DFT results

Task: estimate the r2SCAN+rVV10 result for InMe3 adsorbed on bare Cu(100) (coverage 0.99 per nm², reacted: split into InCH3 (on Cu) and 2 × CH3 (on Cu), 2 In-C bonds opened).
Answer: shortest bond from adsorbate In to surface Cu 2.52 Å and shortest bond from adsorbate C to surface Cu 2.09 Å

Task: estimate the r2SCAN+rVV10 result for wurtzite ZnO alloyed with Be at 4.17% of the cation sites (stress-free, Zn46Be2O48 SQS supercell, one configuration, monodomain) (remark: this method missed its lab check).
Answer: piezoelectric constant d33 11.7 pm/V, piezoelectric constant d31 -5.9 pm/V, piezoelectric constant d15 -13.5 pm/V and piezoelectric constant d33,f of a clamped film (along c) 5.67 pm/V

Q: What does DFT-HSE06 give for the B(Ga)-V(As) complex in zincblende GaAs (lowest-energy structure taken separately for each charge)?
A: The relaxation volume (charge +1, Fermi level at the valence band top) is -23.6 Å³, the relaxation volume (charge +1, Fermi level at the conduction band bottom) is -4.9 Å³, the slope of the formation energy with tensile biaxial strain in the (001) plane (charge +1, Fermi level at the valence band top, minimum over orientations) is 94 meV/%, the slope of the formation energy with tensile biaxial strain in the (001) plane (charge +1, Fermi level at the valence band top, maximum over orientations) is 178 meV/%, the slope of the formation energy with tensile strain under uniaxial stress along [110] (charge +1, Fermi level at the valence band top, minimum over orientations) is 4 meV/% and the slope of the formation energy with tensile strain under uniaxial stress along [110] (charge +1, Fermi level at the valence band top, maximum over orientations) is 171 meV/%.

Q: What does r2SCAN+rVV10 give for the reaction O-ZrCl3* + NH3 → O-ZrCl2(NH2)* + HCl (co-reactant's ligand exchange; following O-H* + ZrCl4 → O-ZrCl3* + HCl; the grafted Zr is bonded to one O and one OH of the surface) on OH-terminated α-cristobalite SiO2(101), 4.9 single SiOH/nm² (cell cross-section 1.63 nm² parallel to the surface)?
A: The length of the new Zr-N bond in the product is 2.01 Å.

Q: What does ωB97M-V//ωB97X-D3(BJ) give for gaseous Hf(NMe2)(OMe) (name: (dimethylamido)(methoxo)hafnium)?
A: The ground-state spin multiplicity is 1.

Q: What does transition-state theory on r2SCAN+rVV10 give for the reaction N-H* + TiCl4 → N-TiCl3* + HCl at a full inhibitor layer of acetylacetone (enol) (bound by Hacac + NH2* → C5H7O2* + NH3; 3.4 per nm²), less one molecule per cell, on amorphous Si3N4 surface with 4.3 NH2 nm⁻² and 4.3 NH nm⁻² (1.16 nm² supercell, gas pressure 10 Pa) (remark: not checked against measurements; its edge-sharing tetrahedra may be unusually reactive; one patch of a glass that a learned potential made; the slab has a lower form; with estimated vibrations)?
A: The log10 of the net rate per site in s⁻¹, ignoring competing reactions (150 °C) is -11.9, the log10 of the net rate per site in s⁻¹, ignoring competing reactions (250 °C) is -9.8 and the log10 of the net rate per site in s⁻¹, ignoring competing reactions (350 °C) is -8.4.

Task: estimate the DD-r2SCAN result for Rh(Ga) in wurtzite GaN (M_tot = 1 μ_B at q = +1, M_tot = 2 μ_B at q = 0) (remark: such values missed their lab check).
Answer: emission width at 0 K (electron capture at charge +1) 0.45 eV and emission width at 0 K (hole capture at charge 0) 0.41 eV

Q: What does DFT-PBEsol give for Zn+Zr co-substituted AlN in the zinc blende structure (cation site fractions: Zn 8.33%, Zr 8.33%) (fully relaxed, single Al40Zn4Zr4N48 SQS) (remark: not checked against measurements)?
A: The lattice constant a is 4.441 Å.

Task: estimate the RPBE//rev-vdW-DF2 result for the reaction Al(CH3)Cl* → AlCl* + CH3* on Al-terminated γ-TiAl(110) (remark: this method puts whole depositions too far uphill).
Answer: reaction energy (each species adsorbed separately) 0.30 eV

Task: estimate the PBEsol ΔSCF on HSE06 geometries result for the mean line of the regular O atoms inside the amorphous SiO2 in a stack of SiO2-on-GaN heterostructure with (1-100) substrate orientation (remark: one small model of the interface).
Answer: core-level O 1s binding energy (from the valence band maximum of GaN, calibrated to one measured line) 530.69 eV

Task: estimate the RPBE//rev-vdW-DF2 result for the elementary step SiCl3F* → SiCl3* + F* at the Co/Si-terminated (100) surface of CoSi (remark: DFT didn't follow the whole path; the reactant is unbound in this method, so this means little).
Answer: activation barrier from the adsorbed reactant 0.48 eV

Task: estimate the ωB97M-V without VV10//ωB97X-D3(BJ) result for gaseous TaO (name: tantalum monoxide) (remark: not checked against measurements).
Answer: mean static electronic polarizability 10.7 Å³

Task: estimate the r2SCAN+rVV10 result for the reaction Cl* + H* → HCl(g) (recombinative desorption) at the two atoms of one dimer (Ge-Cl and Ge-H) on H-precovered Si0.75Ge0.25(001)-(2×1), reaction site excepted, under −1.0% epitaxial strain to match Si (cell cross-section 2.36 nm² parallel to the surface) (remark: this method missed its lab check on barriers; one random arrangement of the alloy).
Answer: activation barrier 1.87 eV, reverse barrier (from the adsorbed products) 0.00 eV and overall barrier (largest rise from any state to a later one, desorption included) 2.17 eV

Q: What does HSE06 on r2SCAN geometries give for the (110) antiphase boundary in Ga1 Sb1 (F-43m) (2×10²⁰ e⁻/cm³ in the conduction band) (remark: not checked against measurements; the cell has little or no gap)?
A: The fault energy is 209 mJ/m².

Q: What does HSE06 on r2SCAN geometries give for Si3Ge (P-4m2) with As on 3.12% of the Ge sites (3.8×10²⁰ cm⁻³) (ordered alloy, periodic array of neutral dopants, at the undoped r2SCAN lattice, no spin-orbit coupling) (remark: not checked against measurements)?
A: The shift of the valence band edge on doping (aligned at the host's cores) is -0.025 eV, the spectral weight kept by the valence band edge is 99 %, the share of the valence band edge on As is 0.6 %, the shift of the conduction band edge on doping (aligned at the host's cores) is -0.110 eV, the spectral weight kept by the conduction band edge is 90 % and the share of the conduction band edge on As is 6.0 %.

Task: estimate the r2SCAN+SOC result for hunchunite (Au2Pb) (r²SCAN geometry).
Answer: ballistic conductance per area (across the (001) plane) 0.151 ×10¹⁵ S/m², ballistic conductance per area (across the (110) plane) 0.159 ×10¹⁵ S/m² and ballistic conductance per area (across the (111) plane) 0.160 ×10¹⁵ S/m²

Q: What does DFT-HSE06 give for Al(Ge) in zincblende GeSi (remark: may be too deep; not checked against measurements)?
A: The transition level above valence band (0/-1) is 0.12 eV and the transition level below conduction band (0/-1) is 0.98 eV.

Task: estimate the DFT-r2SCAN result for a regular Si-Si bond near the interface of SiO2 on Si(001) under 1.5% biaxial tension (1.6 Å into the Si from interface 1, at a site bonded to 1 O + 3 Si, Fermi level at the VBM of Si) (remark: one site in one model; not checked against measurements).
Answer: formation energy from the neutral site as built (charge 0) 0.00 eV

Q: What does r2SCAN+rVV10 give for AlMe2Cl adsorbed on the bare GaP(110) surface (molecularly adsorbed at 0.80 per nm²)?
A: The deformation energy of the surface is 0.34 eV, the deformation energy of the adsorbate is 0.77 eV, the interaction energy of the deformed adsorbate and surface is -2.92 eV and the nonlocal dispersion term of the adsorption energy is -0.36 eV.

Q: What does rev-vdW-DF2 give for surface-bound I2 on aluminum-terminated Al3Ta(110) (remark: some starts fell apart, so it may be short-lived)?
A: The zero-point energy change on adsorption is 0.01 eV, the net Bader charge on the adsorbate is -0.83 e, the work function change on adsorption (one adsorbate per 1.4 nm²) is 1.27 eV and the highest harmonic wavenumber of the adsorbate is 125 cm-1.

Task: estimate the PBEsol ΔSCF on r2SCAN+rVV10 geometries result for a surface Si atom (bonded to F and 3 Si, and to N of the adsorbate; 1.3 Å below the adsorbate-free surface's top heavy atom) beside intact adsorbed HNMe2 on Si(100)-(2×1), with one F on each dimer atom (coverage 0.85 per nm²).
Answer: core-level Si 2p3/2 binding energy (from the vacuum level of the adsorbate-free surface, calibrated to one measured line) 106.84 eV and core-level Si 2p3/2 binding-energy shift (relative to the substrate's own line) 1.21 eV

Task: estimate the PBEsol + Landauer transport result for interstitial O at a Σ17 61.9° (1 -5 5)/(-7 -1 1) asymmetric GB in bcc Mo (MLIP stability rank 32/60 (rank 1 most stable), solute coverage 0.71 atoms/nm²) (remark: the same calculation in r2SCAN missed its lab check on pure metals' clean boundaries).
Answer: specific resistance added to the clean boundary's 0.059 fΩ m², specific resistance 0.958 fΩ m², mean electron reflection probability (incident from the (1 -5 5) grain) 53.2 %, mean electron reflection probability (incident from the (-7 -1 1) grain) 55.5 % and Landauer conductance per area 0.5675 ×10¹⁵ S/m²

Q: What does ωB97M-V//ωB97X-D3(BJ) give for the gas-phase dissociation GaMe(SH) → Ga(SH) + CH3 (remark: not checked against measurements)?
A: The bond dissociation energy at 0 K is 1.12 eV.

Q: What does r2SCAN + a Boltzmann size-effect model give for FeSi-type PdAl ((110) surface orientation, in-plane transport direction orthogonal to [001], no grain boundaries, purely diffuse surface scattering) (remark: not checked against measurements; its bulk resistivity comes from a calculation that missed its lab check; leaves out conduction by topological surface states)?
A: The square-wire resistivity at 295 K (5 nm wide) is 51.5 μΩ cm, the square-wire resistivity at 295 K (10 nm wide) is 32.2 μΩ cm and the square-wire resistivity at 295 K (20 nm wide) is 22.2 μΩ cm.